rev-vdW-DF2 gives SiH3SiH2SiH2 adsorbed on Si-terminated C54-TiSi2(111) precovered with 1.7 C6H6 per nm² (1.82 nm² cell) (remark: an adsorbed state may be short-lived) a shortest Si_ads–Si_surf distance of 2.72 angstrom, a shortest adsorbate-to-substrate Si–Ti bond distance of 2.74 angstrom, a shortest adsorbate-to-substrate H–Ti bond distance of 1.85 angstrom, a longest Si-H bond length in the adsorbate of 1.73 angstrom and a maximum Si–Si bond distance in the adsorbate of 2.38 angstrom.

rev-vdW-DF2 gives SiH3SiH2 on CO-covered, Si-terminated NiSi2(111) (CO coverage 7.8 nm⁻²) (1.15 nm² cell) (remark: an adsorbed state may be short-lived; the layer has a lower arrangement that the search missed; the layer is metastable) a shortest Si_ads–Si_surf distance of 2.35 angstrom, a longest Si-H bond length in the adsorbate of 1.50 angstrom and an intramolecular Si–Si bond length of the adsorbed species of 2.36 angstrom.

rev-vdW-DF2 gives SiHI2 adsorbed on Si-terminated TaSi2(10-12) precovered with 11.8 Si per nm² (1.53 nm² cell) a shortest Si_ads–Si_surf distance of 2.33 angstrom, a longest I-Si bond length in the adsorbate of 2.48 angstrom and a Si–H bond distance in the adsorbate of 1.49 angstrom.